Calculated properties

r2SCAN+rVV10 run on fcc Cu(111) with a trigonal Ti3O(0001) overlayer finished: work of interfacial separation = 4.12 J m-2, shortest distance across the interface = 2.44 Å, ΔΦ (Ti3O relative to Cu) = -0.148 eV
r2SCAN+rVV10 run on Pnma SnS(100) on P63/mmc SrIn2P2(10-10) finished: work of interfacial separation = 0.396 J m-2, shortest distance across the interface = 2.78 Å, dipole potential step across the interface = 0.0720 eV
r2SCAN+rVV10 run on fcc Rh(111) with a cubic Fe(111) overlayer finished: work of interfacial separation = 4.49 J m-2, shortest distance across the interface = 2.32 Å, ΔΦ (Fe relative to Rh) = -1.37 eV
r2SCAN+rVV10 run on fcc Rh(110) with a cubic AuZn(110) overlayer finished: work of interfacial separation = 3.81 J m-2, shortest distance across the interface = 2.61 Å, ΔΦ (AuZn relative to Rh) = 0.424 eV
r2SCAN+rVV10 run on corundum-type Mg4Nb2O9(0001) with a fcc Cu(111) overlayer (remark: this method failed a lab check: work of separation) finished: work of interfacial separation = 0.777 J m-2
r2SCAN+rVV10 run on orthorhombic SrN6(011) with a fcc Au(110) overlayer (remark: this method failed a lab check: work of separation) finished: work of interfacial separation = 0.527 J m-2
r2SCAN+rVV10 run on cubic Ca3SnO(110) with a cubic Ca3BiN(110) overlayer finished: work of interfacial separation = 2.25 J m-2, shortest distance across the interface = 2.38 Å, dipole potential step across the interface = -0.598 eV
r2SCAN+rVV10 run on β-PbF2(110) with a tetragonal CuGaSe2(101) overlayer finished: work of interfacial separation = 0.531 J m-2, shortest distance across the interface = 1.84 Å, dipole potential step across the interface = 1.52 eV
r2SCAN+rVV10 run on orthorhombic MoO3(100) with an orthorhombic PdSe2(001) overlayer finished: work of interfacial separation = 0.289 J m-2, shortest distance across the interface = 2.95 Å, dipole potential step across the interface = -1.84 eV
r2SCAN+rVV10 run on B2 TiRe(100) with a fcc Pt(100) overlayer finished: work of interfacial separation = 5.92 J m-2, shortest distance across the interface = 2.50 Å, ΔΦ (Pt relative to TiRe) = 2.36 eV
r2SCAN+rVV10 run on cubic GaAs(110) with a TiSi2(111) (Fddd) overlayer (remark: this method failed a lab check: work of separation) finished: work of interfacial separation = 1.02 J m-2
r2SCAN+rVV10 run on tetragonal CuInS2(101) with a phase III KNO3(11-20) overlayer finished: work of interfacial separation = 0.370 J m-2, shortest distance across the interface = 2.28 Å, dipole potential step across the interface = -1.66 eV
r2SCAN+rVV10 run on P42/mnm CoGa3(001) on Pm-3m SrHg(100) finished: work of interfacial separation = 2.05 J m-2, shortest distance across the interface = 3.03 Å, ΔΦ (CoGa3 relative to SrHg) = 1.17 eV
r2SCAN+rVV10 run on cubic HfN(100) with a Td-TaIrTe4(001) overlayer finished: work of interfacial separation = 1.25 J m-2, shortest distance across the interface = 2.88 Å, ΔΦ (TaIrTe4 relative to HfN) = 2.29 eV
r2SCAN+rVV10 run on tetragonal InGaP2(001) [zincblende (100)] with a tetragonal LiOH(001) overlayer finished: work of interfacial separation = 0.384 J m-2, shortest distance across the interface = 1.97 Å, dipole potential step across the interface = -2.64 eV
r2SCAN+rVV10 run on hexagonal LaBr3(10-10) with a trigonal BaMg2As2(0001) overlayer finished: work of interfacial separation = 0.330 J m-2, shortest distance across the interface = 2.77 Å, dipole potential step across the interface = -0.386 eV
r2SCAN+rVV10 run on monoclinic Ag2SiS3(001) with a cubic LaP(100) overlayer finished: work of interfacial separation = 0.942 J m-2, shortest distance across the interface = 2.41 Å, dipole potential step across the interface = -1.24 eV
r2SCAN+rVV10 run on tetragonal AgAlSe2(103) with a hexagonal LiO(0001) overlayer finished: work of interfacial separation = 0.581 J m-2, shortest distance across the interface = 2.14 Å, dipole potential step across the interface = -2.63 eV
r2SCAN+rVV10 run on hexagonal GaS(0001) with a fcc Au(111) overlayer (remark: this method failed a lab check: work of separation) finished: work of interfacial separation = 0.481 J m-2
r2SCAN+rVV10 run on cubic GeTe(100) with an orthorhombic BiF3(010) overlayer, coincidence cell 3 finished: work of interfacial separation = 0.324 J m-2, shortest distance across the interface = 2.84 Å, dipole potential step across the interface = 0.0724 eV
r2SCAN+rVV10 run on pyrochlore La2Zr2O7(110) with a fcc Cu(110) overlayer, coincidence cell 2 (remark: this method failed a lab check: work of separation) finished: work of interfacial separation = 1.01 J m-2
r2SCAN+rVV10 run on P-3m1 SiTe2(0001) on Im-3m W(111), fit 3 finished: work of interfacial separation = 2.66 J m-2, shortest distance across the interface = 2.53 Å, ΔΦ (SiTe2 relative to W) = 1.01 eV
r2SCAN+rVV10 run on rhombohedral RhF3(0001) with a tetragonal CuAl2(110) overlayer (remark: this method failed a lab check: work of separation) finished: work of interfacial separation = 6.99 J m-2
r2SCAN+rVV10 run on R-3m Cs2O(10-14) on Ibam SiSe2(110) finished: work of interfacial separation = 0.233 J m-2, shortest distance across the interface = 3.42 Å, dipole potential step across the interface = -1.68 eV
r2SCAN+rVV10 run on cubic Ba3SnO(111) with a tetragonal Sn(101) overlayer finished: work of interfacial separation = 1.44 J m-2, shortest distance across the interface = 3.05 Å, ΔΦ (Sn relative to Ba3SnO) = 1.80 eV
r2SCAN+rVV10 run on tetragonal AlGaAs2(001) [zincblende (100)] with a cubic RbF(100) overlayer finished: work of interfacial separation = 0.549 J m-2, shortest distance across the interface = 2.03 Å, dipole potential step across the interface = -2.78 eV
r2SCAN+rVV10 run on tetragonal ScPO4(100) with a trigonal Te(10-10) overlayer finished: work of interfacial separation = 0.352 J m-2, shortest distance across the interface = 3.13 Å, dipole potential step across the interface = -0.638 eV
r2SCAN+rVV10 run on Fm-3m LaSe(100) on F-43m InP(110) (remark: this method failed a lab check: work of separation) finished: work of interfacial separation = 1.17 J m-2
r2SCAN+rVV10 run on trigonal SrMg2N2(0001) with a hexagonal TaB2(0001) overlayer (remark: this method failed a lab check: work of separation) finished: work of interfacial separation = 1.32 J m-2
r2SCAN+rVV10 run on Fm-3m ZrO2(110) on Fm-3m MnS(100) finished: work of interfacial separation = 1.54 J m-2, shortest distance across the interface = 2.13 Å, dipole potential step across the interface = -1.35 eV
r2SCAN+rVV10 run on I4/mmm La2BiO2(101) on Fm-3m Ag(110) finished: work of interfacial separation = 1.20 J m-2, shortest distance across the interface = 2.50 Å, ΔΦ (La2BiO2 relative to Ag) = -0.846 eV
r2SCAN+rVV10 run on scheelite CaWO4(001) with a monoclinic ZrS3(001) overlayer finished: work of interfacial separation = 0.251 J m-2, shortest distance across the interface = 3.03 Å, dipole potential step across the interface = -0.125 eV